Simulation summary

[r²SCAN] Rh₂IrSb in I4/mmm: average volume per atom = 15.3 Å³ per atom
[HSE] AgCu in P4/nmm, on the lattice of RhCu: calculated Eg = 0.00 eV
[GGA-PBEsol] ordered Sr₀.₇₅Ca₀.₂₅Sb₂ in Cm: vt (polycrystal) = 1.853 km/s, Debye temperature from elastic constants = 198.3 K
[r²SCAN] ZnSiN₂ (zinc silicon nitride) in P3m1, at 3 GPa: volume change = -1.548 %
[rVV10] BiSb₃P₄Se₄ in P1: Hill-averaged shear modulus GH = 11.04 GPa, Hill-averaged Young's modulus = 28.13 GPa, Poisson's ratio (Voigt–Reuss–Hill average) = 0.275
[r²SCAN] BeZn₄S₅ in I4̄m2: ΔEf = -1.02 eV per atom
[GGA-PBEsol] SrCaCu2Si2 in P4mm: ΔEf = -0.39 eV per atom
[MS0] Ag₃Al in P6₃/mmc: density of electronic states g(E) within roughly 0.2 eV on either side of the Fermi level = 0.281 states/eV per atom
[GGA-PBEsol] Zr₈Pt₂CuNi in I4/mmm: average volume per atom = 18.9 Å³ per atom
[TASK] Ta2VMnCo2 in C2/m (remark: doubtful): calculated Eg = 0.00 eV
[PET-MAD-S 1.6 (machine-learned potential)] ordered Si₀.₅Ge₂.₅N₄ in Cc: average volume per atom = 12.0 Å³ per atom
[GGA-PBEsol] BaAu₂SiO₃Se in P1: average volume per atom = 19.1 Å³ per atom
[CHGNet 0.3.0 (machine-learned potential)] VPbO₂ in R3̄m (remark: without LO-TO splitting): highest optical phonon frequency at Γ = 486 1/cm
[r²SCAN] Nb₃Mo in Immm: crystallographic density Dx = 8.972 g/cc, average nearest-neighbor distance = 2.787 Å, a = 3.250 Å, lattice parameter b = 4.553 Å, length of lattice vector c = 9.374 Å, d_avg (Nb site to first-shell neighbours) = 2.963 Å
[r²SCAN] ordered Sn₀.₂Si₀.₇Ge₀.₁ in Cm: ΔEf = 0.09 eV per atom
[GAM] Li2TlPO4 in I-42m: ΔEf = -1.87 eV per atom